First-principles data

tetragonal MgGeAs<sub>2</sub> (magnesium germanium arsenide) (I-42d) | Boltzmann equation in r²SCAN | proportion of κ<sub>L</sub> due to wave-like phonon tunnelling at 300 K (Boltzmann equation, r2SCAN): 0.97 % | lattice thermal conductivity anisotropy ratio κ<sub>max</sub>/κ<sub>min</sub> at 300 K (BTE, r2SCAN): 1.12 | 300 K lattice thermal conductivity (LTC) in the lowest-κ direction from r2SCAN Boltzmann transport calculations: 15.28 W/(m·K) | mean relative phonon linewidth at 300 K (BTE, r2SCAN): 0.60 % | average lattice thermal conductivity at 300 K (r2SCAN): 15.91 W/(m·K)
cubic CuFeCr<sub>4</sub>Se<sub>8</sub> (F-43m) | Boltzmann equation in r²SCAN | proportion of κ<sub>L</sub> due to wave-like phonon tunnelling at 300 K (Boltzmann equation, r2SCAN): 1.93 % | mean relative phonon linewidth at 300 K (BTE, r2SCAN): 0.70 %
tetragonal ordered Mg<sub>0.25</sub>Cd<sub>0.5</sub>Zn<sub>0.25</sub>Te (I-4) | Boltzmann equation in r²SCAN+rVV10 | proportion of κ<sub>L</sub> due to wave-like phonon tunnelling at 300 K (Boltzmann equation, r2SCAN): 2.00 % | lattice thermal conductivity anisotropy ratio κ<sub>max</sub>/κ<sub>min</sub> at 300 K (BTE, r2SCAN): 1.09 | 300 K lattice thermal conductivity (LTC) in the lowest-κ direction from r2SCAN Boltzmann transport calculations: 4.43 W/(m·K) | mean relative phonon linewidth at 300 K (BTE, r2SCAN): 1.50 % | isotropic average of the lattice thermal conductivity tensor at 300 K (Boltzmann transport, r2SCAN meta-GGA): 4.71 W/(m·K)
rutile tin dioxide (P4<sub>2</sub>/mnm) | Boltzmann equation in r²SCAN | proportion of κ<sub>L</sub> due to wave-like phonon tunnelling at 300 K (Boltzmann equation, r2SCAN): 0.33 % | lattice thermal conductivity anisotropy ratio κ<sub>max</sub>/κ<sub>min</sub> at 300 K (BTE, r2SCAN): 1.53 | 300 K lattice thermal conductivity (LTC) in the lowest-κ direction from r2SCAN Boltzmann transport calculations: 39.22 W/(m·K) | mean relative phonon linewidth at 300 K (BTE, r2SCAN): 0.67 % | average lattice thermal conductivity at 300 K (r2SCAN): 46.1 W/(m·K); vs experiment: thermal conductivity 0.302 W/(cm K) (ceramic, 310.5 K, 98 wt% SnO2, bulk density 6.56 g/cm3)